Calculated properties

DFT-HSE06 run on FrV2Cl8 [C2/m] finished: calculated band gap = 0.18 eV
r2SCAN with HSE06 band edges run on PtSn4 on GaAs(110) (remark: this method failed its lab check) finished: electron barrier = 0.88 eV, hole barrier = 0.34 eV
r2SCAN+rVV10 run on monoclinic Ba12 Pd5 Pt1 [C2/m, no. 12] finished: field gradient Vzz (Pt) = -1.90 ×10²¹ V/m², field gradient's asymmetry (Pt) = 0.03
r2SCAN+rVV10 with HSE06 band edges run on Ba2PdF6 (111) [Cmce] covered by bismuth oxytelluride (112) [I4/mmm] finished: conduction offset (film less substrate) = -1.22 eV
r2SCAN + SOC run on tetragonal Ga1 Ni6 Zn1 [P4/mmm, no. 123] finished: magnetic anisotropy constant = 0.061 MJ/m³, magnetic anisotropy energy = 0.0056 meV per magnetic atom
DFT-r2SCAN run on CaCu3Ir4O12 [Im-3] finished: sizes of spin moments (with spin-orbit coupling, Ir) = 0.18 μB
DFT-r2SCAN run on orthorhombic Ir1 Mn3 [Pmmn, no. 59], 193Ir Mössbauer spectrum finished: quadrupole splitting (Ir) = 1.46 mm/s, field gradient Vzz (Ir) = 9.30 ×10²¹ V/m², field gradient's asymmetry (Ir) = 0.33
r2SCAN + SOC run on VCrC [Fdd2] finished: orbital moments (spins along b, Cr) = -0.005 μB, orbital moments (spins along c, Cr) = -0.004 μB
DD-RSH-CAM run on tetragonal As4 In2 Mg1 Sn1 [I-42m, no. 121], arsenic vacancy (remark: further charges may be stable) finished: transition level above valence band (+1/-1) = 0.91 eV, transition level below conduction band (+1/-1) = 0.13 eV
DFT-r2SCAN run on TiRhIrGe [I-4m2] finished: field gradient Vzz (Ir) = -0.12 ×10²¹ V/m², field gradient's asymmetry (Ir) = 0.00, quadrupole coupling size (Ir) = 2.29 MHz, highest NQR line (Ir) = 1.15 MHz
DFT-r2SCAN run on orthorhombic N4 Pu2 Sr1 Zn1 [Cmcm, no. 63] finished: nearest neighbours (Zn–N) = 1.98 Å, nearest neighbours (Pu–N) = 2.28 Å, nearest neighbours (Sr–N) = 2.66 Å
DFT-r2SCAN run on trigonal Ir1 Mg7 Pt2 [P3m1, no. 156], 193Ir Mössbauer spectrum finished: quadrupole splitting (Ir) = 0.25 mm/s, field gradient Vzz (Ir) = 1.59 ×10²¹ V/m², field gradient's asymmetry (Ir) = 0.00
DFT-HSE06 run on a-HfO2, substitutional palladium on the hafnium site (remark: this method missed its lab check; a learned potential made the glass) finished: standard deviation over sites of the vertical level above valence band (charge -1 to 0) = 0.28 eV, standard deviation over sites of the vertical level above valence band (charge -1 to -2) = 0.42 eV, standard deviation over sites of the vertical level above valence band (charge -2 to -1) = 0.22 eV, standard deviation over sites of the vertical level above valence band (charge -2 to -3) = 0.52 eV
r2SCAN+rVV10 with HSE06 band edges run on Pt3Sn(111) on AlPO4(10−12) (berlinite structure) finished: electron barrier = 3.84 eV
DFT-r2SCAN run on PdAuBi [Cmcm], 197Au Mössbauer spectrum finished: quadrupole splitting (Au) = -2.22 mm/s, field gradient Vzz (Au) = -20.5 ×10²¹ V/m², field gradient's asymmetry (Au) = 0.37
DFT-r2SCAN run on orthorhombic Cd1 Cu2 S2 Se2 Si1 [Fmm2, no. 42] finished: rms displacement at 298 K (S, a) = 0.095 Å, rms displacement at 298 K (S, b) = 0.100 Å, rms displacement at 298 K (S, c) = 0.099 Å
DFT-r2SCAN run on SrGaF6 [R-3m] (remark: elastically unstable) finished: elastic constant (C44) = 13.9 GPa
DFT-r2SCAN run on tetragonal N1 Pd1 Ti1 Zr2 [P4/mmm, no. 123] finished: Curie Weiss temperature = 68 K
r2SCAN+rVV10 run on monoclinic Au1 Bi6 Rh1 [C2/m, no. 12] finished: field gradient Vzz (Au) = 3.27 ×10²¹ V/m², field gradient's asymmetry (Au) = 0.23, quadrupole coupling size (Au) = 43.2 MHz, highest NQR line (Au) = 21.8 MHz
r2SCAN+rVV10 run on CsCoUS3 [Cmcm] finished: states at the Fermi level = 0.26 per eV per atom
GW (G0W0 from HSE06) run on SrCuSb [P63/mmc] finished: calculated band gap = 0.65 eV
DFT-r2SCAN run on PdInIrO6 [P-31c] finished: slowest magnon speed = 0.95 km/s
r2SCAN+U run on FeV3O8 [Cm] finished: rms displacement at 298 K (Fe, a) = 0.065 Å, rms displacement at 298 K (Fe, b) = 0.060 Å, rms displacement at 298 K (Fe, c) = 0.072 Å, rms displacement at 298 K (V, a) = 0.061 Å, rms displacement at 298 K (V, b) = 0.064 Å, rms displacement at 298 K (V, c) = 0.064 Å
r2SCAN+rVV10 with HSE06 band edges run on tungsten (100) [Im-3m]/lead sulfide (100) [Fm-3m] (remark: this method failed a lab check: a barrier's change between two metals on one substrate) finished: electron barrier = 0.22 eV, hole barrier = 0.08 eV
DFT-r2SCAN run on tetragonal Hf2 Ir1 Zr1 [P4/mmm, no. 123], 193Ir Mössbauer spectrum finished: quadrupole splitting (Ir) = -1.92 mm/s, field gradient Vzz (Ir) = -12.4 ×10²¹ V/m², field gradient's asymmetry (Ir) = 0.00
r2SCAN+rVV10 with HSE06 band edges run on monoclinic O3 Sn1 Ti1 [P2_1/m, no. 11], substitutional antimony on the tin site, at the allowed chemical potentials that minimize its formation energy (remark: further charges may be stable) finished: formation energy with Fermi level at valence band top (charge +1) = -0.63 eV
DFT-r2SCAN run on 10H-ZnS [P6_3mc, no. 186] finished: mean linear thermal expansion at 300 K = 7.4 ppm/K, mean linear thermal expansion from 300 to 1000 K = 8.2 ppm/K, fully quasi harmonic thermal expansion at 300 K = 7.6 ppm/K, mean Gruneisen parameter at 300 K = 0.90 [experiment: ZnS (phase not stated): Grüneisen parameter 0.63 (298 K); ZnS (zincblende, F-43m): linear thermal expansion coefficient 7 10⁻⁶/K]
DFT-r2SCAN run on Na2Tl3OsO6 [C2/m] finished: field gradient Vzz (Os) = 10.7 ×10²¹ V/m², field gradient's asymmetry (Os) = 0.92
r2SCAN with HSE06 band edges run on monoclinic O4 Se1 Te1 [Cc, no. 9], substitutional niobium on the tellurium site, at the allowed chemical potentials that minimize its formation energy finished: formation energy with Fermi level in mid gap = 1.14 eV
r2SCAN + SOC run on trigonal Mo1 S3 Se1 W1 [P3m1, no. 156] (remark: The undoped crystal's own electrons and holes change the coefficient by 10 μV/K or more up to 10¹⁹ per cm³ at 900 K, and the second set's often at heavier doping and lower temperature too. Those values hang on the gap, and on giving electrons and holes the same relaxation time. r2SCAN usually makes a gap too narrow. HSE06 gives these bands a gap of 1.08 eV) finished: undoped conductivity over relaxation time (c, 900 K) = 0.0060 ×10¹⁸ per Ω m s
r2SCAN+rVV10 with HSE06 band edges run on triclinic C12H10Cl2CsN2O4 [P-1, no. 2], substitutional fluorine on the oxygen site, 2i site, fractional coordinates 0.18, 0.35, 0.86, in equilibrium with the competing phases the host would decompose into (remark: further charges may be stable) finished: formation energy with Fermi level at valence band top (charge +1) = -0.03 eV
DFT-PBEsol run on UAu2In [Fm-3m] finished: current weighted mean free path at 300 K = 2.7 nm, size of the currents spin polarisation = 0.0 %